DFT results

Compound  Space group  System  Method  Calculated minimum vertical band gap [eV]
Sn2TiSSe5  No. 156  using the HfSn2SSe5 cell parameters  GW (G0W0 from PBE)  1.500
C52H46O4  No. 2  2 GPa  M06-2X  4.893
SnSrCu2Se4  No. 121  -  HSE06  1.462
Sn2PbSr3O9  No. 164  -  HSE06  2.248